intermetallic MgY2Li in P4mm, No. 99 by GGA-PBEsol (remark: without LO-TO splitting) -> highest zone-center phonon 309 cm⁻¹
sodium cadmium phosphide (NaCdP) in P-6m2, No. 187 by DFT-LDA (remark: without LO-TO splitting) -> highest zone-center phonon 319 cm⁻¹
alpha-SnS in Pnma, -1.5% uniaxial strain along [010] by r²SCAN (remark: without LO-TO splitting) -> highest zone-center phonon 296 cm⁻¹
LiAu2SbS4 in I-4, No. 82 by r²SCAN (remark: without LO-TO splitting) -> highest zone-center phonon 350 cm⁻¹
manganese gallium tin silicide (Mn6GaSn2Si3) in Cmmm, No. 65 by MACE-MPA-0 (machine-learned potential) (remark: without LO-TO splitting) -> highest zone-center phonon 274 cm⁻¹
Cu2OSe in I-42d, No. 122 by GGA-PBEsol (remark: without LO-TO splitting) -> highest zone-center phonon 472 cm⁻¹
Mg3Hg2ZnS6 in P3m1 by GGA-PBEsol (remark: without LO-TO splitting) -> highest zone-center phonon 396 cm⁻¹
NbWSSe3 in P3m1, No. 156, at p = 4 GPa by rVV10 (remark: without LO-TO splitting) -> highest zone-center phonon 390 cm⁻¹
yttrium scandium gallium nitride (YScGa2N4) in P4/mmm, No. 123 by PET-OMat-S (machine-learned potential) (remark: without LO-TO splitting) -> highest zone-center phonon 592 cm⁻¹
PtS2Cl2 in C2/m, No. 12 by r2SCAN+D3(BJ) (remark: without LO-TO splitting) -> highest zone-center phonon 457 cm⁻¹
YAgSeS in P3m1, No. 156 by GGA-PBEsol (remark: without LO-TO splitting) -> highest zone-center phonon 324 cm⁻¹
cesium lithium gold fluoride (Cs2LiAuF6) in I4/mmm, No. 139, strained +6.75% in shear between [110] and [001] by r2SCAN+D3(BJ) (remark: without LO-TO splitting) -> highest zone-center phonon 592 cm⁻¹